Calculated properties

When a top Zn atom (originally bonded to 3 O) carrying 1 OiPr (the surface has 1 H on its O atoms) on bare wz-ZnO(10-10) (1.34 nm² surface cell) is calculated with r2SCAN+rVV10, the Zn Bader charge is 1.31 e, the Q_Bader(ligands, total) is -0.64 e, the displacement of the Zn atom toward the vacuum is 0.42 Å, the d_min(Zn–surface) is 1.91 Å and the number of bonds anchoring the zinc atom to the surface that remain is 3.
We ran r2SCAN+rVV10 on a zinc interstitial defect in wurtzite CdSe (remark: the guest may have taken a host atom's site) and found that its QTAIM charge of the Zn atom with the defect in the +2 charge state is 0.84 e.
When zinc replacing aluminum in luzonite-type Ga0.75Al0.25As (ordered alloy) is calculated with r2SCAN, the QTAIM charge of the Zn atom with the defect in the -1 charge state is 0.57 e.
When zinc replacing lead in macedonite (PbTiO3) is calculated with r2SCAN, the QTAIM charge of the Zn atom with the defect in the 0 charge state is 1.34 e.
We ran r2SCAN on interstitial Zn in rutile TiO2 [P42/mnm] and found that its QTAIM charge of the Zn atom with the defect in the +2 charge state is 1.32 e.
When a zinc interstitial defect in cubic BAs is calculated with r2SCAN, the QTAIM charge of the Zn atom with the defect in the +2 charge state is 0.84 e, the QTAIM charge of the Zn atom with the defect in the +1 charge state is 0.66 e and the QTAIM charge of the Zn atom with the defect in the 0 charge state is 0.51 e.
We ran r2SCAN+rVV10 on zinc replacing aluminum in ordered In0.75Al0.25As [P-43m] (ordered alloy) and found that its QTAIM charge of the Zn atom with the defect in the -1 charge state is 0.60 e.
We ran r2SCAN on interstitial Zn in Si2ON2 [Cmc21] and found that its QTAIM charge of the Zn atom with the defect in the +2 charge state is 1.29 e, its QTAIM charge of the Zn atom with the defect in the +1 charge state is 0.71 e, its QTAIM charge of the Zn atom with the defect in the 0 charge state is 0.10 e and its QTAIM charge of the Zn atom with the defect in the -2 charge state is 0.14 e.
When Zn on B's site in Al7BN8 [Cm] (an ordered alloy) is calculated with r2SCAN, the QTAIM charge of the Zn atom with the defect in the -1 charge state is 1.10 e.
When zinc replacing molybdenum in 2H-MoS2 [P6_3/mmc] is calculated with r2SCAN+rVV10, the QTAIM charge of the Zn atom with the defect in the 0 charge state is 0.96 e, the QTAIM charge of the Zn atom with the defect in the -1 charge state is 0.97 e and the QTAIM charge of the Zn atom with the defect in the -2 charge state is 0.97 e.
We ran r2SCAN+rVV10 on a zinc interstitial defect in alpha-As2Se3 and found that its QTAIM charge of the Zn atom with the defect in the +2 charge state is 0.87 e and its QTAIM charge of the Zn atom with the defect in the 0 charge state is 0.67 e.
When a zinc interstitial defect in alpha-quartz GeO2 is calculated with r2SCAN, the QTAIM charge of the Zn atom with the defect in the +2 charge state is 1.38 e and the QTAIM charge of the Zn atom with the defect in the 0 charge state is 1.36 e.
We ran r2SCAN on a zinc interstitial defect in wurtzite GaN and found that its QTAIM charge of the Zn atom with the defect in the +2 charge state is 1.06 e and its QTAIM charge of the Zn atom with the defect in the 0 charge state is 0.42 e.
When interstitial Zn in rhombohedral Sb2Te3 [R-3m] is calculated with r2SCAN+rVV10, the QTAIM charge of the Zn atom with the defect in the +2 charge state is 0.55 e.
When a top Zn atom (originally bonded to 5 F) carrying 1 acac (the surface has 1 F fewer) on (110) ZnF2 surface (1.65 nm² surface cell) is calculated with r2SCAN+rVV10, the Zn Bader charge is 1.53 e, the Q_Bader(ligands, total) is -0.66 e, the displacement of the Zn atom toward the vacuum is 0.18 Å, the d_min(Zn–surface) is 2.05 Å and the number of bonds anchoring the zinc atom to the surface that remain is 5.
When interstitial Zn in ferroelectric LiTaO3 [R3c] is calculated with r2SCAN (remark: the guest may have taken a host atom's site), the QTAIM charge of the Zn atom with the defect in the +2 charge state is 1.38 e.